Task: estimate the ωB97M-V//ωB97X-D3(BJ) result for the gas-phase dissociation AlMe2(OSiMe3) → AlMe(OSiMe3) + CH3 (remark: not checked against measurements).
Answer: energy required to break the bond at T = 0 K 3.64 eV

Q: What does r2SCAN+rVV10//rev-vdW-DF2 give for the reaction CH2CNHC* → CH2CNC* + H* on Co/Si-terminated CoSi(100) (remark: not checked against measurements; the slab's lower magnetic state isn't used)?
A: The reaction energy for separately adsorbed reactants and products is -0.21 eV.